First-principles data

O<sub>6</sub>RhSr<sub>2</sub>Zr [Fm-3m] by r2SCAN meta-GGA -> plasma frequency 2.05 eV, RMS Fermi velocity 2.60 ×10⁵ m/s, product of electrical resistivity ρ and carrier mean free path λ 31.2 ×10⁻¹⁶ Ω m², spin polarisation of the current -100 %